We ran mBEEF on xenon difluoride (XeF2) in #139 (-1.5% uniaxial strain along [001]) and found that its m_e* is 1.49 m₀. We ran PBEsol+D3 on In2Al4PSb5 in Cm and found that its m_e* is 0.07 m₀.